Q: What does r²SCAN give for O-vacancy defect near the interface between HfO2 and Si(001) (6.5 Å into the amorphous HfO2 from interface 1, the upper (001) face of Si against HfO2, total charge 0, reaction: the O vacancy + H2 → 2 H on its cations) (remark: one path at one site in one model; the start was held apart, and is no minimum; the H2 is bound to the site; a doubtful saddle; no saddle lies above both ends; only H's modes are counted; not checked against measurements)?
A: The ZPE correction to the forward barrier (H) is 0.000 eV, the ZPE correction to Ea,fwd with D in place of H is 0.000 eV, the ZPE correction to the reverse activation energy (H) is -0.049 eV, the ZPE correction to the reverse activation energy (D) is -0.035 eV, the ZPE correction to ΔE_rxn with ordinary hydrogen (protium) is 0.049 eV and the change in reaction energy due to zero-point energy, deuterated is 0.035 eV.

Q: What does r²SCAN give for an O vacancy in the interfacial region between Al2O3 and the As-terminated In0.5Ga0.5As(001) substrate (1.8 Å into the amorphous Al2O3 from interface 1, the upper As-terminated (001) face of In0.5Ga0.5As against Al2O3, total charge +2, reaction: H in the O vacancy + H on a nearby anion → the vacancy + H2) (remark: one path at one site in one model; the H2 is bound to the site; the reactants have a lower arrangement; only H's modes are counted, with one too many at the saddle; not checked against measurements)?
A: The ZPE correction to the forward barrier (H) is -0.098 eV, the ZPE correction to Ea,fwd with D in place of H is -0.069 eV, the ZPE correction to the reverse activation energy (H) is -0.010 eV, the ZPE correction to the reverse activation energy (D) is -0.007 eV, the ZPE correction to ΔE_rxn with ordinary hydrogen (protium) is -0.088 eV and the change in reaction energy due to zero-point energy, deuterated is -0.062 eV.

Q: What does r²SCAN give for a regular Si–N bond in the interfacial region of Si3N4 on Si(001) (1.7 Å into the amorphous Si3N4 from interface 2, total charge 0, reaction: among the atoms of Si-N + H2, a step that breaks H-H and forms Si-H and N-H) (remark: one path at one site in one model; a more direct path may be much lower; only H's modes are counted; not checked against measurements)?
A: The ZPE correction to the forward barrier (H) is 0.003 eV, the ZPE correction to Ea,fwd with D in place of H is 0.002 eV, the ZPE correction to the reverse activation energy (H) is -0.114 eV, the ZPE correction to the reverse activation energy (D) is -0.081 eV, the ZPE correction to ΔE_rxn with ordinary hydrogen (protium) is 0.117 eV and the change in reaction energy due to zero-point energy, deuterated is 0.083 eV.